Calculated properties

When a (010) slab of orthorhombic SiS2 (S-terminated, with Si beneath, from the bulk band edges) is calculated with HSE, the ionization energy is 6.87 eV.
We ran r²SCAN on a neutral Sb vacancy defect in Sc5Sb3S [P63/mcm, #193] (μ_Sb at the Sb-rich limit) and found that its energy of formation is 3.65 eV.